Y₂GeO₅ (yttrium oxyorthogermanate) [C2/c, #15], carbon replacing oxygen (CO) (site 5 of 5), on 1 of 20 sublattice sites; LDA; total spin magnetic moment of the cell: 2 μB; largest atomic spin magnetic moment: 0.756 μB